1. Cu2ZnSiS4 (space group Pmn21), +1.5% uniaxial strain along [001]: MACE-MPA-0 (machine-learned potential) ΔE vs. the undeformed cell 1.565 meV atom⁻¹, stress along the uniaxial loading direction (positive for tension) 1.810 GPa
2. AlMo4Ti (space group C2/m), -1.5% [001] uniaxial strain: EAM (force field) ΔE vs. the undeformed cell 2.501 meV atom⁻¹, stress along the uniaxial loading direction (positive for tension) -3.297 GPa
3. WMoZr6N12 (space group Cm), +0.5% [010] uniaxial strain: DFT (PBEsol) ΔE vs. the undeformed cell 0.278 meV atom⁻¹, stress along the uniaxial loading direction (positive for tension) 1.624 GPa
4. Sn2TiZr2Se10 (space group P3m1), -2.4% [1-100] uniaxial strain: r2SCAN+D3(BJ) ΔE vs. the undeformed cell 5.219 meV atom⁻¹, stress along the uniaxial loading direction (positive for tension) -2.718 GPa
5. GaSrSiH (space group P3m1), ε_biax = -2.4% in the (10-10) plane: PBEsol+D3 ΔE vs. the undeformed cell 7.798 meV atom⁻¹, average in-plane stress (tensile positive) -3.028 GPa
6. Al3Cr4 (space group I4/mmm), ε_biax = -0.8% in the (001) plane: MACE-MPA-0 (machine-learned potential) ΔE vs. the undeformed cell 1.424 meV atom⁻¹, average in-plane stress (tensile positive) -2.208 GPa
7. ZnBaSb2 (space group P4/nmm), ε_biax = +1.6% in the (001) plane: r2SCAN+SOC ΔE vs. the undeformed cell 4.119 meV atom⁻¹, average in-plane stress (tensile positive) 1.344 GPa
8. scheelite-type ScVO4 (space group I41/a), -0.5% biaxial strain in the (001) plane: DFT (r2SCAN) ΔE vs. the undeformed cell 0.703 meV atom⁻¹, average in-plane stress (tensile positive) -1.791 GPa
9. VAu (space group P4/mmm), -3% uniaxial strain along [001]: SevenNet-l3i5 (machine-learned potential) ΔE vs. the undeformed cell 2.495 meV atom⁻¹, stress along the uniaxial loading direction (positive for tension) -1.503 GPa
10. hexagonal lithium antimonide (space group P63/mmc), ε_biax = +2.4% in the (0001) plane: rSCAN ΔE vs. the undeformed cell 5.562 meV atom⁻¹, average in-plane stress (tensile positive) 1.906 GPa
11. PtHf2Ge (space group P21/m), ε_biax = +1.5% in the (001) plane: PET-OMat-S (machine-learned potential) ΔE vs. the undeformed cell 3.467 meV atom⁻¹, average in-plane stress (tensile positive) 2.314 GPa
12. SnNi6Sr2 (space group C2/m), +0.5% [100] uniaxial strain: SevenNet-l3i5 (machine-learned potential) ΔE vs. the undeformed cell 0.073 meV atom⁻¹, stress along the uniaxial loading direction (positive for tension) 0.269 GPa
13. Si5CSn4 (space group R3m), ε_biax = +0.5% in the (11-20) plane: GFN1-xTB (tight binding) ΔE vs. the undeformed cell 0.271 meV atom⁻¹, average in-plane stress (tensile positive) 0.465 GPa
14. RuZr5N5 (space group C2/m), +3% uniaxial strain along [100], other dimensions held: DFT (r2SCAN) (remark: doubtful) ΔE vs. the undeformed cell 10.75 meV atom⁻¹
15. triclinic CaGe2O5, ε_biax = -0.75% in the (001) plane: rigid-ion Morse (force field) (remark: doubtful) ΔE vs. the undeformed cell 1.062 meV atom⁻¹, average in-plane stress (tensile positive) -1.951 GPa
16. Fe4MoTa (space group P-3m1), (0001) in-plane biaxial strain of +2.4%, no out-of-plane cell relaxation: EAM (force field) ΔE vs. the undeformed cell 22.73 meV atom⁻¹, average in-plane stress (tensile positive) 11.14 GPa
17. CoPdNi (space group Imm2), -1.6% biaxial strain in the (001) plane: EAM (force field) ΔE vs. the undeformed cell 4.713 meV atom⁻¹, average in-plane stress (tensile positive) -3.794 GPa
18. tantalum pentoxide (Ta2O5) (space group C2/m), +2.4% strain along [100], no Poisson relaxation: SevenNet-l3i5 (machine-learned potential) ΔE vs. the undeformed cell 5.227 meV atom⁻¹, stress along the uniaxial loading direction (positive for tension) 3.722 GPa
19. CoPt2Ni9 (space group P-3m1), +1% biaxial strain in the (0001) plane, other dimensions held: PET-OMat-S (machine-learned potential) ΔE vs. the undeformed cell 3.393 meV atom⁻¹, average in-plane stress (tensile positive) 4.542 GPa
20. NpNa5O6 (space group C2/m), (100) in-plane biaxial strain of +2.25%, no out-of-plane cell relaxation: PBEsol+D3(BJ)+SOC ΔE vs. the undeformed cell 5.681 meV atom⁻¹, average in-plane stress (tensile positive) 3.138 GPa
21. LaFCl2 (space group P63/mmc), ε_biax = -0.8% in the (0001) plane: vdW-DF-C09 ΔE vs. the undeformed cell 1.679 meV atom⁻¹, average in-plane stress (tensile positive) -1.468 GPa
22. rock-salt cadmium oxide, ε_biax = +1% in the (001) plane: PET-MAD-S 1.6 (machine-learned potential) ΔE vs. the undeformed cell 1.721 meV atom⁻¹, average in-plane stress (tensile positive) 2.052 GPa
23. D019 SnTi3 (space group P63/mmc), ε_biax = -2% in the (0001) plane: DFT (r2SCAN) ΔE vs. the undeformed cell 12.88 meV atom⁻¹, average in-plane stress (tensile positive) -5.707 GPa
24. calcium squarate (CaC4O4) (space group I41/amd), +1.6% [100] uniaxial strain: CHGNet 0.3.0 (machine-learned potential) ΔE vs. the undeformed cell 0.764 meV atom⁻¹, stress along the uniaxial loading direction (positive for tension) 1.029 GPa